## Cr5S8 (space group C2/m)
DFT (r2SCAN) results
average volume per atom: 17.4 Å³/atom

## Na3InO3 (space group P-1)
DFT (r2SCAN) results
average volume per atom: 15.2 Å³/atom

## Zn2Hf5N3 (space group R-3m)
DFT (r2SCAN) results
average volume per atom: 14.7 Å³/atom

## SrTa6O16 (space group Cm)
r2SCANh results
average volume per atom: 12.8 Å³/atom